crystal, system, theory, remark, result
(101) face of alpha-cristobalite SiO₂ with 2.4 O-bound trimethylsilyl groups and 2.4 OH groups per square nanometre, "C atom (in C6H10; bonded to 2 C, and to C of the surface) of reacted 3-hexyne (turned into C7H13 (with CH3 from the slab, on Si)), at a coverage of 0.61/nm²", r²SCAN+rVV10, one of several forms of this termination; other products may be lower, shortest C–C bond length 1.35 angstrom; d_max(C–C) 1.51 angstrom; d(C–C) to the surface 1.50 angstrom; perpendicular height above the outermost heavy atom of the adsorbate-free substrate 0.4 angstrom
(1̄11)-oriented monoclinic HfO₂ after surface hydroxylation (2.3 × 10¹⁴ terminal and 2.3 × 10¹⁴ bridging OH groups/cm²), "C atom (in C12H15HfO; bonded to 3 C and Hf; one of 2 alike) of the adsorbed product of the step O-Hf(MeCp)2(OMe)* + H2O → O-Hf(MeCp)2(OH)* + MeOH (earlier: Hf(MeCp)2Me(OMe) binds at O-H and loses Me as CH4), at a coverage of 0.76/nm²", r²SCAN+rVV10, the product may have lower forms, shortest C–C bond length 1.41 angstrom; d_max(C–C) 1.49 angstrom; C–Hf bond length 2.56 angstrom; perpendicular height above the outermost heavy atom of the adsorbate-free substrate 2.6 angstrom
clean NiSi(010) slab (Miller indices referred to the Pnma cell with b shortest), "C atom (in C8H13Pt; bonded to 3 C and Pt) of reacted Pt(MeCp)Me3 (split into C8H13Pt (on Si) and CH3 (on Si)), at a coverage of 0.89/nm²", r²SCAN+rVV10, "the thin slab distorts; the surface is metastable, as it has a lower form; other products may be lower", shortest C–C bond length 1.42 angstrom; d_max(C–C) 1.49 angstrom; C–Pt bond length 2.42 angstrom; perpendicular height above the outermost heavy atom of the adsorbate-free substrate 4.2 angstrom
"Ir(111), with a quarter layer of O in fcc hollows (2×2)", "C atom (in C9H15Pt; bonded to 3 C and Pt) of the adsorbed product of the step Pt(MeCp)Me3 → C9H15Pt* + H* (Pt(MeCp)Me3 dissociates at a C-H bond of the ring's methyl), coverage 0.98 per nm²", r²SCAN+rVV10, the product may have lower forms, shortest C–C bond length 1.40 angstrom; d_max(C–C) 1.48 angstrom; C–Pt bond length 2.38 angstrom; perpendicular height above the outermost heavy atom of the adsorbate-free substrate 1.5 angstrom
bare Ru(0001), "C atom (in C14H16Ru; bonded to 3 C and Ru; one of 2 alike) of reacted Ru(EtCp)2 (split into C14H16Ru (on Ru) and 2 × H (on Ru)), coverage 0.99 per nm²", r²SCAN+rVV10, other products may be lower, shortest C–C bond length 1.42 angstrom; d_max(C–C) 1.50 angstrom; C–Ru bond length 2.21 angstrom; perpendicular height above the outermost heavy atom of the adsorbate-free substrate 4.0 angstrom